First-principles data

gallium arsenide in F-43m, cubic, periodically ordered alloy containing 1 N_As per 8 As lattice sites, charge-neutral Ga8As7N cell with F-43m symmetry, under [111] uniaxial tensile stress, remaining stresses zero
functional: r²SCAN
remark: the structure may change to another form before the highest stress
Ga-N bond length (most elongated bond of this type) under a tensile strain of 20.3%: 4.243 angstrom
Ga-N bond length (most elongated bond of this type) under a tensile strain of 21.6%: 4.297 angstrom